compound, space group, theory, mixing enthalpy with respect to Pmc21 WO2Cl2 and Pmc21 MoO2Cl2 [meV/atom]
MoWO4Cl4, Pm, rev-vdW-DF2, 2.392